formula & space group & case & functional & result \\
\hline
(011)-oriented Cu$_4$Ge$_4$Sc$_3$ surface & Immm & - & r²SCAN & work function 4.2 eV \\
RaSrCu2O4 & P4/mmm & - & r2SCAN+U & bulk modulus 114 GPa \\
Ba$_2$IInO$_3$ & P4/nmm & - & strained cells' stresses (r2SCAN) & longitudinal modulus, as AMSET was given it 60 GPa \\
B$_4$CrW$_3$ & Amm2 & - & r²SCAN & largest atomic moment 1.83 μB; magnetisation 0.27 T; size of the spin polarisation at Fermi level 4 %; lead of parallel spins over the best other order 10 meV per magnetic atom \\
O$_5$Pb$_3$Ti & Pmm2 & - & DD-RSH-CAM with spin-orbit coupling & calculated band gap 2.9 eV \\
chalcopyrite cadmium silicon arsenide & I-42d & - & Boltzmann equation in r2SCAN & share of the lattice thermal conductivity that is tunnelling between modes at 300 K by the Boltzmann equation in r2SCAN 1.54 %; ratio of the best direction's lattice thermal conductivity to the worst's at 300 K by the Boltzmann equation in r2SCAN 1.11; lattice thermal conductivity in its worst direction at 300 K by the Boltzmann equation in r2SCAN 7.09 W/(m K); mean width of the phonons, as a share of their frequency, in r2SCAN at 300 K 1.0 %; mean lattice thermal conductivity in r2SCAN at 300 K 7.61 W/(m K) \\
CaO$_4$Rh$_2$ & Pnma & - & r²SCAN & electronic permittivity 7.86; lowest optical vibration at Γ 97 cm⁻¹; highest vibration at Γ, with the longitudinal shift 668 cm⁻¹ \\
Al$_5$Fe & I4/mcm & - & r²SCAN & shear modulus 54 GPa; Young's modulus 136 GPa \\
Al$_4$SmSr & F-43m & - & r²SCAN & volume 22 Å³ per atom \\
monoclinic AlGaO$_3$ & - & - & a calculation of effective masses (r2SCAN on HSE06's structure, without spin-orbit coupling) & holes' distance to the next band at their edge 0.68 eV \\
Ti$_3$AlC$_2$ (titanium aluminum carbide 312) & P6$_3$/mmc & spin-orbit: if heavy & r²SCAN & resistivity at 300 K of a square wire 8 nm wide in r2SCAN, with any correction for spin-orbit coupling 23.9 μΩ cm \\
niobium gallium carbide MAX phase & - & - & r2SCAN, quasi-harmonic to first order & mean linear thermal expansion at 300 K by r2SCAN 6.9 10⁻⁶/K; mean linear thermal expansion from 300 to 1000 K by r2SCAN 7.73 10⁻⁶/K; mean Grüneisen parameter at 300 K by r2SCAN 1.58; thermal pressure coefficient at 300 K by r2SCAN 3.80 MPa/K \\
Li3Ba2NbN4 & C2/c & - & r2SCANh & calculated band gap 3.5 eV \\
FeB-type hafnium monosilicide & - & - & r2SCAN, intrinsic part, bands filled at 300 K & spin Hall conductivity in r2SCAN with the spin along its own flow 162 ħ/e S/cm; spin Hall conductivity in r2SCAN -1003 ħ/e S/cm \\
NaTe$_6$Zr$_3$ & P-31m & - & r²SCAN & volume 33 Å³ per atom \\
Pt2Si & P-62m & - & r²SCAN & shear modulus 32 GPa; Young's modulus 92 GPa \\